Fe2WO6 in P42/mnm; r2SCAN+U; E_form: -1.9 eV atom⁻¹
Ge2SeS in P21/m; r2SCAN+D4; formation energy with respect to competing phases: 24 meV per atom
Be3Ni2Si in R-3m, (11-20) surface plane, treated as non-magnetic; r2SCAN meta-GGA; electron work function: 5.1 eV
AlIrY2H12 in R3m, (01-18) surface plane; r2SCAN meta-GGA; surface energy γ: 0.6 J/m²
Sn2Li2Te3 in R-3m; HSE06+D3; theoretical bandgap energy: 0.9 eV
SnIn in P4/mmm, (103) surface plane; r2SCAN+rVV10; surface energy γ: 0.6 J/m²
MgHf2N2S2 in R-3m; rev-vdW-DF2; theoretical bandgap energy: 1.6 eV
AlSi4C4N in Pmc21; r2SCAN meta-GGA; shear modulus: 184 GPa; elastic modulus: 433 GPa
Al4ScC4 in P-3m1; r2SCAN meta-GGA; shear modulus: 93 GPa; elastic modulus: 236 GPa
AlInAs2 in Pna21; HSE06 hybrid DFT; E_form: -0.5 eV atom⁻¹
Al2LiPS2 in I-4m2; r2SCAN meta-GGA; atomic volume: 20 Å^3/atom
InSbSeS2 in P3m1; HSE06+D3; HSE06 differential Raman cross section per unit volume of the most intense peak above 50 cm⁻¹: 9290.3 10⁻⁹ per cm and steradian; HSE06 Raman efficiency summed over all non-longitudinal modes above 50 cm⁻¹: 40583.2 10⁻⁹ per cm and steradian; area of the dominant Raman line normalised to that of the whole spectrum, from the HSE06 hybrid functional: 23 %; highest zone-centre vibrational wavenumber from HSE06, excluding the LO shift: 297 cm^-1